Computed values

crystal	symmetry	system	functional	remark	result
PbSnAs2	R3m, rhombohedral	-	PBEsol+D3(BJ)	doubtful: it includes the strain energy of another functional's geometry	formation energy 0.17 eV per atom
Rb2CaH4	I4/mmm, tetragonal	-	rVV10	without LO-TO splitting	highest zone-center phonon 1190 cm⁻¹
HfZrS2Se2	C2	C2 order with 50% unlike pairs	r2SCAN	-	volume 32.2 Å³ per atom
Cs3LuCl3Br3	R3m, rhombohedral	at a pressure of 0.5 GPa	PBE0@PBE	-	calculated band gap 6.43 eV